Task: estimate the r2SCAN+rVV10 result for La3AsPO (P21/m, no. 11).
Answer: elastic constant (C44) 25.7 GPa, elastic constant (C55) 31.2 GPa, elastic constant (C66) 58.6 GPa, elastic constant (C15) -0.4 GPa, elastic constant (C25) -4.0 GPa and elastic constant (C35) -2.6 GPa

Q: What does r2SCAN+rVV10 shifted to the HSE06 gap give for Na2PbUTe4 (sodium lead uranium telluride) (P2/m, no. 10)?
A: The refractive index at long wavelengths is 2.84, the electronic permittivity is 8.05, the refractive index at 589 nm is 3.53, the birefringence at long wavelengths is 0.287, the birefringence at 589 nm is 1.244 and the onset of direct absorption at 1 per μm is 1.79 eV.

Q: What does r2SCAN give for Na3GaB4O9 (P21/m)?
A: The bulk modulus is 63 GPa.

Q: What does r2SCAN give for the Au-In-Bi compound Au2InBi (Pmmn, no. 59)?
A: The volume is 24.0 Å³/atom.

Task: estimate the r2SCAN+rVV10 shifted to the HSE06 gap result for RbCaTaS4 (rubidium calcium tantalum sulfide) (P21/m, no. 11).
Answer: refractive index at 589 nm (nearly perpendicular to the ab plane) 2.23, refractive index at 589 nm (along b) 2.27 and refractive index at 589 nm (at 7° from a) 2.32

Q: What does r2SCAN+U give for AgMn3(BO3)4 (R32, no. 155)?
A: The site moments (Ag) is -0.08 μB and the site moments (Mn) is 2.99 μB.

Task: estimate the r2SCAN result for Y3GaS2 (yttrium gallium sulfide) (Immm, no. 71).
Answer: colour CIELAB (L*) 69, colour CIELAB (a*) 1, colour CIELAB (b*) 6 and colour CIELAB (C*) 6

Q: What does r2SCAN give for SrZn2Ge2 (strontium zinc germanide) (C2/m, no. 12)?
A: The permittivity at 633 nm (ε1) is 6.8 and the permittivity at 633 nm (ε2) is 28.

Q: What does r2SCAN give for Sc6Ir5Pt (Cmmm)?
A: The net moment is 0.02 μB/atom.

Task: estimate the r2SCAN result for Sc8Cu2Ag (C2/m).
Answer: volume 21.2 Å³/atom

Q: What does r2SCAN give for the Sc-Au-In compound ScAu6In (C2/m, no. 12)?
A: The energy of formation is -0.41 eV/atom.

Task: estimate the r2SCAN shifted to the HSE06 gap result for Tl2Cu2US4 (thallium copper uranium sulfide) (C2/m, no. 12).
Answer: calculated onset above band gap 0.67 eV, onset of direct absorption at 10 per μm 2.79 eV, direct absorption at 589 nm 0.00 per μm and efficiency of an ideal solar cell 0.5 μm thick by direct absorption 10.3 %

Q: What does r2SCAN+rVV10 give for C13H16N2O2 (Cc)?
A: The calculated band gap is 3.23 eV.

Q: What does r2SCAN give for CsTlCO3 (C2/m, no. 12)?
A: The electron density of states mass is 2.3 m_e, the effective density of conduction states at 300 K is 9e+19 per cm³, the distance to the next conduction band is 0.69 eV, the hole mass is 6.3 m_e, the hole density of states mass is 15 m_e and the effective density of valence states at 300 K is 1.5e+21 per cm³.

Task: estimate the r2SCAN+rVV10 shifted to the HSE06 gap result for Tl3In2Br5 (thallium indium bromide) (C2/m, no. 12).
Answer: refractive index at long wavelengths 2.31, electronic permittivity 5.32, refractive index at 589 nm 2.59, birefringence at long wavelengths 0.004, birefringence at 589 nm 0.018 and onset of direct absorption at 1 per μm 2.15 eV

Task: estimate the r2SCAN+rVV10 result for LiTa2Te4 (lithium tantalum telluride) (C2/m, no. 12).
Answer: energy of formation -0.58 eV/atom